Calculated properties

crystal  system  method  remark  Fermi-contact hyperfine coupling a for silicon-29 [MHz]  ²⁹Si anisotropic hyperfine parameter b (with A∥ = a + 2b) [MHz]
elemental silicon  pair made of zinc on a lattice site and zinc on a lattice site, charge 0, spin 1, about D3d symmetry, nucleus: Si with 4 Si at 2.36 Å, 4.42 Å from the atom with the most spin, mean of 6 alike  HSE  the ground state is unsure; probably depends on the cell's size; the isotropic part lacks core polarization  0.82  -0.22